Compound, Space group, System, observed, Theory, Remark, Result
AgCuIn₂ intermetallic, P6̄m2, -, -, PBEsol, -, DOS within ~0.2 eV of EF 0.326 states/eV per atom
ordered Ta₂.₇₅Nb₀.₂₅Cr, Pm3̄m, -2% uniaxial strain parallel to [111], -, r2SCAN, -, lattice parameter along the a axis 6.393 Å; volumetric mass density 14.57 g/cm^3; mean NN distance 2.708 Å; shortest bond length from Nb to its first coordination sphere 2.717 Å; first-shell Nb bond distance (max.) 2.776 Å; average lateral strain 0.882 %
Hg6 Mg1 Se5 Te2, R3m, -, -, PET-OMat-S (machine-learned potential), -, K0 38 GPa
ilmenite-type LiNbO3, R-3, -, LiNbO3 (R3c): formation enthalpy -1338 kJ/mol, MACE-MPA-0 (machine-learned potential), -, formation enthalpy -2.63 eV/atom
ordered Sn₀.₇₅Si₀.₂₅O₂, I4̄2m, -, -, PBEsol, -, static εr 25.5
Ge3 Si1 Ta1 W1, C2, -, -, optB86b-vdW, doubtful: it includes the strain energy of another functional's geometry, formation enthalpy -0.05 eV/atom
beta-acetonitrile (C₂H₃N), Cmc2₁, 4 GPa, -, r²SCAN+D3(BJ), -, effective mass of electrons 0.93 mₑ
scandium bismuth sulfide ScBiS₃, R3c, ε_biax = -1% in the (0001) plane, -, r2SCAN, -, effective mass of electrons 0.70 mₑ